| crystal | space group | system | theory | remark | result | experiment |
|---|---|---|---|---|---|---|
| B1 LiH | - | (1 1 0) slab, 7.0 Å film | rSCAN | - | calculated energy gap 3.37 eV | - |
| Pb3Sn2Se4S | Cm, no. 8 | - | PET-OMat-S (machine-learned potential) | - | formation energy -0.51 eV atom⁻¹ | - |
| RuPdSi4 | R-3m, no. 166 | - | GGA-PBE | - | DOS within ~0.4 eV of EF 0.365 states/eV per atom | - |
| WS2 | P63/mmc, no. 194 | free-standing 2D crystal, 1 layer | r2SCAN+rVV10 | - | calculated minimum direct band gap 1.989 eV | bulk WS2 (P63/mmc): smallest direct gap = 1.98 eV (300 K, A exciton transition energy, exciton binding not added) |
| HInO2 | Pmn21, no. 31 | (1 0 0) slab, 13.3 Å film | MACE-MPA-0 (machine-learned potential) | - | E_surf 1.15 J/m2 | - |
| Ba3SrNb2O9 | P-3m1, no. 164 | - | HSE06@PBE | - | calculated energy gap 4.90 eV | - |
| ordered InSe0.5S0.5 | Pmn21, no. 31 | (1 0 0) slab, 4.0 Å film | PBEsol+D3 | - | valence band maximum below the vacuum level 5.31 eV | - |
| Cu | - | thin film exposing the (110) face, about 10 Å thick | GGA-PBE | doubtful | DOS within ~0.2 eV of EF 0.306 states/eV per atom | - |
| ordered WTe0.25S1.75 | - | free-standing 2D crystal | GGA-PBE | doubtful | CBM depth below vacuum 5.48 eV | - |
| WMoGeSi3 | Amm2 | - | PW91 | doubtful: it includes the strain energy of another functional's geometry | formation energy -0.26 eV atom⁻¹ | - |
| TaMo | Cmmm, no. 65 | neutral Vac(Mo) defect, 32-atom cell, Ta-rich | GGA-PBE | doubtful: it includes the strain energy of another functional's geometry | E_form 3.47 eV | - |
| BaHfFe2Si2 | P4mm | neutral Fe vacancy, 24-atom cell, from the pure elements | GGA-PBE | - | E_form 1.41 eV | - |